DFT results

Q: What does optB88-vdW//r2SCAN+rVV10 give for the reaction PH2(tBu) → PH(tBu)* + H* (PH2(tBu) = (tert-butyl)phosphine) on Si0.5Ge0.5(100)-p(2×2) (bare surface, buckled dimers) (surface cell area 1.22 nm²) (remark: r2SCAN+rVV10 missed its lab check on barriers; a lower path may exist; one random arrangement of the alloy)?
A: The energy barrier with respect to the adsorbed state is 0.91 eV and the E_TS relative to the separated reactants is -0.70 eV.

Q: What does ωB97M-V//r2SCAN+rVV10 give for the reaction Ru(C6H6)(chd·H)* + H2 → Ru(chd·H)(H2)* + C6H6 (with the co-reactant's H-H bond parted) on amorphous Si3N4 with 4.3 NH2 and 4.3 NH per nm², carrying the product of N-H* + Ru(C6H6)(chd) → N-Ru(C6H6)(chd·H)* (1.16 nm² cell) (remark: not checked against measurements; a lower path may exist; its edge-sharing tetrahedra may be unusually reactive; one patch of a glass that a learned potential made; the precursor's own reaction is doubtful; the slab has a lower form)?
A: The energy barrier with respect to the adsorbed state is 0.47 eV and the E_TS relative to the separated reactants is 0.34 eV.

Q: What does HSE06-D3(BJ)//r2SCAN+rVV10 give for the reaction O-H* + AlMe2(OiPr) → O-AlMe2* + iPrOH (AlMe2(OiPr) = isopropoxodimethylaluminium) on a-HfO2 (6.7 OH/nm²) (surface cell area 1.19 nm²) (remark: r2SCAN+rVV10 missed its lab check on barriers; includes a rearrangement of the surface; one patch of a glass that a learned potential made)?
A: The energy barrier with respect to the adsorbed state is 0.48 eV.

Task: estimate the r2SCAN+rVV10 result for the reaction Ge2H6(g) → GeH3* + GeH3* (dissociative adsorption; the two halves go to facing atoms of two dimer rows) at whichever two nearby dimer atoms give the lowest path (bare Ge and bare Ge) on clean Ge(001) 2×1 (2.56 nm² supercell) (remark: this method missed its lab check on barriers).
Answer: activation energy with respect to the adsorbed reactant 0.57 eV, E_TS relative to separated reactants -0.04 eV, energy barrier of the reverse step 1.51 eV and overall energy barrier (largest rise from any state to a later one) 0.57 eV

Task: estimate the HSE06-D3(BJ)//r2SCAN+rVV10 result for the etch step (*O)3Si(OH) + H2O(g) + H2O(g) → (*O)2Si(OH)2 + *OH + H2O(g) (H2O breaking the Si-O back bond, with a second H2O as the proton's relay) on amorphous SiO2 with 4.1 OH per nm² (at the Si that starts bonded to O at 1.60, O at 1.63, O at 1.64 and O at 1.64 Å, whose 1.64 Å bond breaks, 1.45 nm² cell) (remark: r2SCAN+rVV10 missed its lab check on barriers; a higher saddle may lie on the way; one patch of a glass that a learned potential made; one site of one small amorphous model; the surface is metastable, as it has a lower form).
Answer: reaction barrier measured from the adsorbed initial state 1.56 eV, TS energy relative to isolated reactants 0.21 eV and energy barrier for the back reaction from the adsorbed product complex 1.07 eV

Q: What does RPBE//r2SCAN+rVV10 give for the reaction O-H* + Hf(NEt2)4 → O-Hf(NEt2)3* + HNEt2 (first ligand exchange) on hydroxyl-terminated α-Al2O3(0001), 15.3 bridging OH per nm² (1.37 nm² supercell) (remark: r2SCAN+rVV10 missed its lab check on barriers; a higher saddle may lie on the way)?
A: The activation energy with respect to the adsorbed reactant is 2.18 eV, the E_TS relative to separated reactants is 2.87 eV and the reverse barrier height with respect to the products in their adsorbed state is 0.09 eV.

Q: What does HSE06-D3(BJ)//r2SCAN+rVV10 give for the reaction GeH3Cl(g) → GeH3* + Cl* (dissociative adsorption) at the two atoms of one dimer (bare Si and bare Si) on 2×1-reconstructed Si(001) with all other surface sites terminated by Cl (cell area 2.36 nm²) (remark: r2SCAN+rVV10 missed its lab check on barriers)?
A: The ΔE‡ relative to the adsorbed reactants is 0.14 eV, the TS energy relative to isolated reactants is -0.89 eV and the E_a (reverse) is 2.05 eV.

Task: estimate the ωB97M-V//r2SCAN+rVV10 result for the reaction SiMe2(NMe2)2 → SiMe2(NMe2)* + NMe2* (SiMe2(NMe2)2 = bis(dimethylamino)dimethylsilane) on a-TiO2 (4.1 OH/nm²) (surface cell area 1.46 nm²) (remark: r2SCAN+rVV10 missed its lab check on barriers; a lower path may exist; one patch of a glass that a learned potential made).
Answer: energy barrier with respect to the adsorbed state 1.00 eV and E_TS relative to the separated reactants -0.38 eV